compound; functional; remark; activation barrier from the separately adsorbed reactants [eV]
reaction NH3* + Cl* → NH2* + HCl* on Si-terminated ZrSi2(021) (axes c < a < b); RPBE//rev-vdW-DF2; -; 1.34
the reaction Ru(C2H5)Cp(CO)2* + O* → Ru(C2H5)Cp(CO)* + CO2* on Ru(10-15); RPBE//rev-vdW-DF2; "a lower path, on which other bonds change too, may exist; a much lower path may exist"; 2.14
reaction Mo(CH2CHCH2)Cp(CO)2* + H* → Mo(CH2CHCH2)(CO)2* + CpH* on Mo(321); rev-vdW-DF2; "this method missed its lab check; the barrier may be far too high, as the path may not begin at the reactant's lowest pose; only an estimate, as no saddle converged"; 2.98
reaction AlH2* + CuCl* → AlH2Cl* + Cu* on the Al-terminated θ-CuAl2(001) surface; rev-vdW-DF2; "this method missed its lab check; the saddle is only one stage's, and another may be higher; a lower minimum lies just before the saddle; DFT didn't follow the whole path"; 0.33